Calculated properties

crystal	space group	system	theory	remark	result
Y-Cu compound Y₃Cu₂	Cmmm	(0 1 0) surface	DFT (r2SCAN)	-	electron work function 2.89 eV
Hf5Sn4	P63/mcm	-	r2SCAN+rVV10	-	bulk modulus B_0 122 GPa
lanthanum gallium antimonide (La₂GaSb₄)	P4̄m2	-	r2SCAN+rVV10	-	formation enthalpy -0.91 eV/atom
double perovskite AlSr₂SbO₆	-	-	hybrid DFT (HSE06)	-	computed minimum vertical gap between the valence and conduction bands 4.13 eV
molybdenum nickel phosphide (MoNiP)	Pnma	(2 1 0) surface, spin-paired calculation	DFT (r2SCAN)	-	electron work function 4.76 eV
Pr-Sn compound PrSn₃	Pm3̄m	-	DFT (LDA)	-	bulk modulus B_0 68 GPa
yttrium tungsten nitride (YWN₃)	C2/c	-	the study of doping limits (r2SCAN, against HSE06's band edges)	-	depth of the n-type pinning level below the bottom of the conduction band -0.24 eV; p-type doping limit above the VBM 1.44 eV; min(n-type doping limit below CBM, p-type doping limit above VBM) -0.24 eV
strontium tin selenide (SrSn₃Se₄)	Pm	-	r2SCAN+rVV10	-	mass density 5.66 g/cm3; decomposition energy ΔE_d (compound minus competing phases) 31 meV atom⁻¹; energy of cohesion 3.80 eV/atom
alpha-tellurium dioxide	P4₁2₁2	substitutional yttrium on the tellurium site (Y(Te))	the study of a defect (r2SCAN, against HSE06's band edges, with one trapped carrier's self-interaction removed)	-	defect formation energy E_f (E_F at midgap, most favorable chemical potentials) 0.91 eV
barium manganese fluoride (BaMnF₅)	P2₁2₁2₁	-	r2SCAN+rVV10	the magnetic order is undecided	maximum magnetic moment on an individual atom 3.22 μ_B; magnetization 0.48 T; magnetic energy difference ΔE = E_other − E_FM (lowest-energy other order) 0.0 meV per magnetic atom
RhGeTe	Pbca	-	hybrid DFT (HSE06)	-	computed energy band gap 0.66 eV
double perovskite barium neodymium niobate	-	-	r2SCAN (on a learned potential's structures, which DFT didn't relax again where its forces were small, with any size correction from that potential's own relaxations)	here with no correction for the supercell's size	diffusion barrier of interstitial copper along the most favourable path 1.169 eV